Calculated properties

* aqueous conversion of [VO2Cl2]⁻ (tetrahedral, singlet) to [VO2Cl2(H2O)]⁻ (trigonal bipyramidal, singlet), atom balance closed with H2O(liq): PBE0-D3(BJ)/SMD//B3LYP-D4 with no outer waters (remark: not checked against measurements) standard Gibbs energy change (ΔG°, 25 °C) 31.0 kJ/mol
* aqueous conversion of [Ni(OH)2(H2O)4] (octahedral, triplet) to [Ni(OH)2(H2O)3] (square pyramidal, triplet), atom balance closed with H2O(liq): LC-ωPBE-D3(BJ)/SMD//B3LYP-D4 with no outer waters (remark: not checked against measurements) standard Gibbs energy change (ΔG°, 25 °C) -5.7 kJ/mol